According to DFT-PBE, Pd substituting for Ni in NiAl [R-3m] (under +1.6% of biaxial strain in the (0001) plane ({111} on the underlying cubic axes), 1 in 16) has a unit cell dimension a of 2.775 Å, a unit-cell parameter c of 11.69 Å, an average nearest-neighbor distance at the 12-coordinate dopant site of 2.695 Å and a per-atom volume change ΔV/V0 of 0.560 %.
At the DFT-PBEsol level, a (11-20) slab of GaBAsSb [R3m, No. 160] (t_film = 3.8 Å) shows a surface formation energy of 0.67 J/m2.
At the DFT-PBEsol level, CsPbBr2Cl [P4/mmm, No. 123] shows a volume of 38.9 Å^3/atom.
According to DFT-PBEsol, As substituting for P in LiFeP [P4/nmm] (1 in 8) (remark: doubtful) has a D(E) averaged from about 0.4 eV below to about 0.4 eV above EF of 0.499 states/eV per atom.
According to PBE0, V(O)^0 (site 2 of 3) in CeOS [P3m1, No. 156] (supercell of 36 atoms) (remark: doubtful) has a theoretical maximum gap around the Fermi energy of 0.844 eV.
At the DFT-PBEsol level, the (10-10) surface of hcp Pb [P63/mmc] (9.0 Å film) shows an E_vac − EF of 3.87 eV. Experimentally, Pb (phase not stated) has a work function of 4.25 eV (measured in UHV).
At the PBE+D3(BJ) level, a neutral Hf vacancy (site 2 of 2) in Hf3Zr2S10 [P-3m1] (45-atom cell, from the pure elements) shows a ΔEf of 7.33 eV.
According to DFT-r2SCAN, the (110) surface of BN [F-43m] (3.8 Å film) has an electron affinity (EA) of 5.38 eV. Experimentally, BN (cubic, F-43m) has an electron affinity of -0.3 eV.